| compound | space group | system | functional | remark | result |
|---|---|---|---|---|---|
| rhombohedral aluminum fluoride | - | interstitial gold | G₀W₀@r2SCAN + r2SCAN relaxation energies | a lower state may be missing; spin-orbit coupling matters here, and is left out; less sure for a partly filled d or f shell; a charge may not be stable; the host's gap may be too narrow; the guest may have taken a host atom's site; not converged with the cell's size; not checked against measurements | acceptor level (0/−) above E_v 9.02 eV |
| wurtzite AlN(0001) film sandwiched between Ti-terminated TiN(111) electrodes under short-circuit conditions | - | 8 cation planes thick, rock-salt TiN strained to fit the film, abrupt single-domain model, with 1 N added for each outermost cation at its top interface, polarized toward the top interface | PBEsol on r2SCAN+rVV10 geometries | the same calculation in HSE06 missed its lab check | n-type Schottky barrier with polarisation pointing away from the interface 1.86 eV; electron Schottky barrier height with polarization pointing toward the interface 2.71 eV; E_F − E_V at the interface that the polarisation points away from 2.38 eV; hole Schottky barrier height with polarization pointing toward the interface 1.53 eV |
| V-doped SiGe (F-43m, 3.7×10²⁰ cm⁻³, 1.56% of Ge sites substituted) | - | ordered-alloy model without spin-orbit coupling, periodic arrangement of neutral dopant atoms, undoped bulk r2SCAN cell dimensions | TASK on r2SCAN geometries | not checked against measurements | number of mobile holes per impurity atom 1 |
| amorphous phase of La2O3 | - | reaction La-O + H2 → La-H + H-O of one molecule with one La-O bond, for a single typical 2.31 Å bond, target La 5-fold coordinated by O, leaving O 4-fold by La at 98°, 103° and 124° to the bond | rev-vdW-DF2 on r2SCAN+rVV10 geometries | barely checked against measurements; a learned potential made the glass; other bonds change too; probably about 0.2 eV too low, to judge by coupled cluster on molecules; the search is unsure in glasses with a metal; the attacked bond doesn't fully break | barrier height ΔE‡ relative to the infinitely separated molecule and glass 0.85 eV; ΔE‡ relative to the molecule's lowest minimum beside the bond 0.22 eV |
| non-crystalline In-Ga oxide of metal composition In:Ga = 1:5 | - | In atom (bonded to 5 O; 3.90 Å from the defect) at interstitial H (charge -1; as a hydroxyl; nearest metals Ga at 2.3 Å, Ga at 2.5 Å, Ga at 2.6 Å, Ga at 2.7 Å and Ga at 2.9 Å) | HSE06 on r2SCAN geometries | such values missed their lab check, which had only other elements; a learned potential made the glass; metals trap two of the electrons, and in HSE06 such forms are almost never as stable as charge +1; includes a lasting rearrangement of the glass | quadrupole coupling constant C_Q of ¹¹⁵In -268 MHz |
| gas-phase dissociation TiCl3(Me-amd) → TiCl2(Me-amd) + Cl | - | Me-amd: N,N'-dimethylacetamidinato | PBE0-D3(BJ)//ωB97X-D3(BJ) | not checked against measurements | ΔE_diss(0 K) 3.32 eV |
| clean (0001) surface of cobalt | - | W atom (in C4O4W; bonded to 4 C, and to 3 Co of the surface) of the adsorbed product of the step W(CO)5* → W(CO)4* + CO* (earlier: W(CO)6 dissociates at its bond to CO), areal coverage of 1.19 per square nanometer | RPBE ΔSCF on r2SCAN+rVV10 geometries | its lab check passed, but had no case like this; its calibration, in a metal, may not carry over; the product may have lower forms; less sure for a transition metal in a compound | W 4f7/2 core-level binding energy (CLBE, Fermi-level reference, aligned to one measured peak) 30.82 eV |
| monoclinic ZrO2 | P21/c | F on O's site next to Y on Zr's site, charge +1, spin 1/2, on the O site with 3 Zr at a mean 2.09 Å, about C1 symmetry, nucleus: O with 3 Zr at 2.05 to 2.18 Å, 2.82 Å from the atom with the most spin | r2SCAN on HSE06 geometries | - | ¹⁷O quadrupole coupling constant -1.27 MHz; spin-up minus spin-down electron count in the atom's Voronoi cell 0.059 electrons |
| the reaction Si2H6* → SiH3SiH2* + H* on Ru(0001) precovered with 2.5 acac per nm² | - | 1.59 nm² cell, acac: acetylacetonate | RPBE//rev-vdW-DF2 | any barrier to entering the layer is left out; the top lies below the separated reactants or products | TS energy vs. gas-phase reactant -2.80 eV |
| AlN(10-10) with one F on each top Al and one H on each top N, after 3.2 N per nm² are each replaced by 3 F | - | reaction N(surface) + 3 HF(g) → 3 F(surface) + NH3(g), cell area 0.93 nm² | HSE06//r2SCAN+rVV10 | not checked against measurements; a rebuilt layer, which a real surface needn't reach | average reaction energy from zero to this coverage -2.71 eV |
| hafnium carbide | Fm-3m, No. 225 | dissolved Sb, rich limits from the elemental reference phases or the onset of spontaneous vacancy formation, neglecting secondary compound phases | PBEsol on r2SCAN geometries | not checked against measurements | equilibrium interstitial diffusion activation energy Q in the Hf-rich limit, measured from its lowest-energy site 9.40 eV; equilibrium interstitial diffusion activation energy Q in the C-rich limit, measured from its lowest-energy site 9.45 eV |
| ZrN/Hf0.5Zr0.5O2/ZrN capacitor (polar Pca2_1 (001) film, (110) electrodes, short-circuited) | - | t_FE = 8 cation layers, ordered cations, B1-ZrN strained to the FE lattice, abrupt monodomain model, P vs. cubic fluorite | PBEsol with a finer k-mesh on r2SCAN+rVV10 geometries | the same calculation in r2SCAN+rVV10 missed its lab check; the electrode is strained by up to 6.4%; an electrode reconstructed; includes any change in the interface's bonding | change in electron barrier height on polarisation reversal (pointing away from the electrode minus towards it) 0.29 eV |
| Si vacancy plus 2 H atoms near the interface of Si4O5N2 on an Si(001) substrate | - | 1.0 Å deep in Si, measured from interface 1 | HSE06 | one site in one model; not checked against measurements | binding energy of 2 H relative to free atoms (positive = bound), in charge state +1 before and after 5.62 eV |
| breaking of the Cd-Te bond in a cluster model of CdTe, Cd(OH)(H2O)2-TeH, on reaction with H3PO4 in the aqueous phase | - | 3 extra explicit H2O, [etchant] = 1 M, incoming ligand coordinates to the metal first | r2SCAN-D4/SMD//B3LYP-D4 | this method missed its lab check; the change with temperature is unreliable; the metal has fewer neighbors than in many solids, so may react far more easily than its film; the metal may hold too few waters; ωB97M-V's barriers on metals are below measured ones | log10 of the per-bond transition state theory rate in s⁻¹ at 80 °C in 1 M etchant 4.3; log10 of the per-bond transition state theory rate in s⁻¹ at 160 °C in 1 M etchant 6.3 |
| HfZrO4 | Pc | W on Hf's site, polar orthorhombic phase, Hf and Zr in alternate (001) planes, charge 0, spin 1, about C1 symmetry, nucleus: Hf with 7 O at 2.03 to 2.26 Å, 3.5 Å from the atom with the most spin | HSE06 | hardly checked against measurements for such a metal; the isotropic part lacks core polarization | isotropic component of the ¹⁷⁷Hf hyperfine tensor 6.83 MHz; ¹⁷⁷Hf dipolar HFC A_dip (A∥ = A_iso + 2A_dip) 0.32 MHz |
| β-silicon nitride | - | silicon-on-nitrogen antisite paired with boron on the silicon site, at the N site with 3 Si neighbors (average distance 1.74 Å), spin moment 1 μB in the -1 charge state and 0 μB in the -2 charge state, with the -1 charge state in a metastable structure | HISS | one charge is never the lowest (negative U); the same atoms are lower as another defect | ΔQ (-1/-2) 2.55 amu^½ Å; maximum atomic displacement between charge states -1 and -2 0.41 Å |
| copper | Fm-3m, No. 225 | adsorbed atomic I on the (111) surface, unreconstructed (557) vicinal, 12.4 Å wide terraces bounded by close-packed A steps (square microfacets), I in mid-terrace hcp hollows with 3 bonds to terrace Cu, adsorbates 7.6 Å apart parallel to the steps | PBEsol | converged only to about 0.04 eV | WF shift vs. the pristine surface -0.14 eV |
| gaseous Si(CH2SiMe3)Cl3 | - | name: trichloro(trimethylsilylmethyl)silane | binary-encounter-Bethe (BEB) theory on G0W0 levels//ωB97X-D3(BJ) | not checked against measurements | total electron ionization cross section at 100 eV 27.3 Å²; total electron ionization cross section at 200 eV 21.0 Å²; total electron ionization cross section at 500 eV 12.0 Å²; total electron ionization cross section at 1000 eV 7.18 Å² |
| zirconium diboride | P6/mmm, No. 191 | gold diffusion via vacancies, on the Zr sublattice, in a pair with one Zr vacancy | r2SCAN | not checked against measurements; may not be converged with the cell's size | binding energy of the solute–vacancy pair (positive values mean binding) 0.65 eV |
| the fourth transition state in the aqueous cleavage of the Si-N bond of Si(NH2)F2-N(SiH3)2 (a cluster model of silicon nitride) by H2F3⁻ | - | 3 further explicit waters, etchant at 1 mol/L, associative path; at this point: 2 H transfers | B3LYP-D4/C-PCM | - | Si-N bond distance (bond to the leaving group) 1.885 Å; magnitude of the imaginary vibrational frequency 1071 cm^-1 |
| Si–Si bond scission by OH⁻ in water for the silicon model cluster SiH(SiH3)2–SiH3 | - | plus 2 explicit H2O, etchant conc. 1 M, proceeding associatively | PBE0-D3(BJ)/SMD//B3LYP-D4 | this method missed its lab check | ΔG_RC relative to isolated reactants (T = 25 °C) 31.7 kJ/mol; free energy of the Si–O bond-forming transition state TS1 relative to the isolated reactants at 25 °C 44.7 kJ/mol; ΔG(INT1, adduct) at 25 °C relative to separated reactants 25.6 kJ/mol; G_rel of the second TS (Si–Si bond rupture, 25 °C, zero at the isolated reactants) 52.5 kJ/mol; ΔG of the second intermediate vs. separated reactants (bond broken, new group bound to the center, 25 °C) 42.8 kJ/mol; Gibbs energy ΔG of transition state 3 (hydrogen transfer step) with respect to infinitely separated reactants at 25 °C 41.2 kJ/mol |
| an O vacancy near the interface of SiO2 on 4H-SiC(1-100) | - | 0.4 Å into the amorphous SiO2 from interface 1, at a site bonded to 2 Si | HSE06 | one site in one model; one charge is only metastable; its rebonding leaves an atom further out short of a bond; involves a charge that breaks a bond of the interface's own; this method missed its lab check | -1/-2 CTL referenced to the 4H-SiC VBM 3.24 eV; energy of the 4H-SiC CBM above the -1/-2 transition level -0.11 eV; E_t − E_v (-1/-2), a-SiO2 5.40 eV; trap depth below the conduction band of amorphous SiO2, -1/-2 transition 2.07 eV |
| product complex of the gas-phase protolysis Sn(N(CH3)2)4 + HCl → Sn(N(CH3)2)3Cl + HN(CH3)2 | - | in the singlet electronic state | ωB97X-D3(BJ) | - | Sn–N distance (bond broken in the reaction) 2.47 Å; Mayer bond index of the Sn-N bond that the reaction cleaves 0.35; H–Cl distance (bond broken in the reaction) 2.98 Å; Mayer bond index of the H-Cl bond that the reaction cleaves 0.00; separation of the tin and chlorine atoms between which the reaction forms a bond 2.38 Å; MBO of the Sn–Cl bond that forms in the reaction 0.92 |
| titanium monosilicide | Pnma, No. 62 | zirconium on the silicon site, rich limits from the elemental reference phases or the onset of spontaneous vacancy formation, neglecting secondary compound phases | r2SCAN | not checked against measurements | heat of solution of bulk zirconium at the Ti-rich limit 2.20 eV; heat of solution of bulk zirconium at the Si-rich limit 3.81 eV |